dried amorphous SiO<sub>2</sub> surface exposing strained Si sites (free OH density 1.4 nm⁻²), reaction [C6H5N]H* + MoCl5 → [C6H5N]MoCl4* + HCl at a full inhibitor layer of aniline (bound by aniline → C6H6N* + H*; 1.4 per nm²), 1.45 nm² surface unit cell, gas-phase pressure of 10 Pa | transition-state theory on r2SCAN+rVV10 (remark: not checked against measurements; one patch of a glass that a learned potential made; the slab has a lower form; with estimated vibrations) | log10 of the site-normalized net reaction rate in s⁻¹ at 250 °C, with competing channels neglected -6.1 | log10 of the site-normalized net reaction rate in s⁻¹ at 400 °C, with competing channels neglected -4.9 | log10 of the site-normalized net reaction rate in s⁻¹ at 550 °C, with competing channels neglected -4.0